DFT results

Ca2 Nb2 O7(110) surface in C2/m, 5.5 Å slab by r²SCAN+rVV10 => surface energy 0.94 J/m2
Ag3 Al1 Ga2 S6 in P31m by PET-OMAD-S (machine-learned potential) => shear modulus (Hill average) 26.40 GPa, Young's modulus (Hill average) 71.56 GPa, highest zone-centre vibration of the computed cell 394.1 cm⁻¹, energy of mixing from AgAlS2 and AgGaS2 in the P3m1 structure 0.270 meV/atom, Poisson's ratio (Hill average) 0.355, longitudinal speed of sound in a polycrystal 4.761 km/s
As1 Ir1 Te1 in P2_13 by DFT (PBEsol) => formation energy -0.45 eV/atom
As2 Hg1 K2 Na2(11-20) surface in R-3m, 10.6 Å slab by HSE03 => electron affinity 2.40 eV
S3 V2 in R-3c by PBEsol+DMFT => largest lasting moment of a d shell in the paramagnet 0.807 μB, largest instantaneous moment of a d shell 2.007 μB, mass enhancement of the quasiparticles 2.030
Mo1 O5 V1(010) surface in Cm, 3.7 Å slab by DFT (r2SCAN) => mean distance to the nearest neighbour 1.714 Å, distance between the film's outermost nuclei 2.404 Å, shortest distance between two atoms 1.576 Å
Cr2 Mn1 O8 Te1(010) surface in Cmmm, 9.6 Å slab by MACE-MPA-0 (machine-learned potential) (remark: not the ground state) => surface energy 0.88 J/m2
Mg1 Rh1 Ru1 Zr1(110) surface in F-43m, 6.7 Å slab by r²SCAN+D3(BJ)-ATM (remark: doubtful: it includes the strain energy of another functional's geometry) => surface energy 2.23 J/m2
Hf2ZrSn2Se10 in P-1, neutral Se vacancy (next to 1 Sn and 2 Zr), 30-atom cell by r²SCAN+D3(BJ) => density of states within about 0.4 eV of the Fermi level 0.188 states/eV per atom
In8 S3 Se2 Te3 in Cm, neutral antisite indium on the tellurium sublattice (InTe) (site 1 of 3), pure-element reservoirs, 48-atom supercell by DFT (r2SCAN) => formation energy 0.36 eV
FeNi2GeO6 in R3 by DFT (r2SCAN) => largest spin moment on one atom 3.990 μB
Ca1 In4 Ir4 Sr1 in Cmmm by DFT-LDA => formation energy -0.24 eV/atom
Ba1 Ca1 Te3 Zn1 in Cmcm, neutral zinc-site vacancy (VZn), 36-atom simulation cell by DFT (PBEsol) (remark: doubtful: the moment doesn't fit the electron count, so bands are partly filled on this k-mesh) => calculated widest gap near the Fermi level 1.153 eV, calculated gap between filled and empty levels 0.000 eV
P1 Pt5 Sc1 in P4/mmm by DFT (PBEsol) => density of states within about 0.4 eV of the Fermi level 0.225 states/eV per atom
Hg1 Pb1 Se4 Sn2 in P2/m by DFT (r2SCAN) => volume 26.9 Å³/atom
Pb3 Se2 Te1(10-10) surface in P-3m1, 11.4 Å slab by HSE12s => calculated band gap 1.27 eV
Fr2 Te2 Zn1 in C2/c, substitutional arsenic on the tellurium site (AsTe), on 1 of 12 sublattice sites by r²SCAN+D3(BJ)-ATM => net spin moment of the cell 1 μB, largest spin moment on one atom 0.417 μB
Pd1 Pt1 Si2 in Pmc2_1, substitutional germanium on the silicon site (GeSi) (next to 2 Pd, 4 Pt and 2 Si), dopant: Ge, 6.25% by DFT (r2SCAN) => density of states within about 0.4 eV of the Fermi level 0.249 states/eV per atom
Co2 Ni4 Zr1(101) surface in I4/mmm, 7.3 Å slab by DFT (PBEsol) => density of states within about 0.2 eV of the Fermi level 1.272 states/eV per atom, spin polarisation near the Fermi level -57.87 %, largest spin moment on one atom 1.699 μB
Al1 As2 B6 P5 in Cm by r²SCAN-L => density of states within about 0.4 eV of the Fermi level 0.130 states/eV per atom
Al1 Ru6 Ti5 in Immm, neutral hydrogen interstitial defect (H_i), 24-atom simulation cell by r²SCAN+SOC => density of states within about 0.4 eV of the Fermi level 0.229 states/eV per atom
Ag2 Al7 La3 in R-3m, neutral lanthanum-site vacancy (VLa) (20-fold site), pure-element reservoirs, 48-atom supercell by r²SCAN+D4 => formation energy 3.60 eV
Ge2 Si2 Sn1(001) surface in C2/m, H-terminated 11.0 Å slab by DFT (r2SCAN) => electron affinity 3.69 eV
Al2 Au3(10-11) surface in R-3m, 10.5 Å slab by r²SCAN+D4 => work function 4.58 eV